| Compound | Case | Method | Remark | Interstitial-H binding energy (positive if bound) relative to 2 separate H_i 4.9 Å into amorphous In2O3, Fermi energy at the a-In2O3 VBM [eV] | Energy gained by binding 2 separate interstitial H atoms from 4.9 Å into a-In2O3 (positive if bound), EF at the middle of the a-In2O3 band gap [eV] | Binding energy (positive if bound) relative to 2 separate atoms of interstitial H 4.9 Å into the amorphous In2O3, Fermi level at the CBM of amorphous In2O3 [eV] |
|---|---|---|---|---|---|---|
| an In vacancy with added 2 H near the interface of amorphous HfO2 on amorphous In2O3 | 3.0 Å into the amorphous In2O3 from interface 1 | DFT-r2SCAN | one site in one model; includes a wider rearrangement of the stack; not checked against measurements | -0.83 | 0.27 | 0.58 |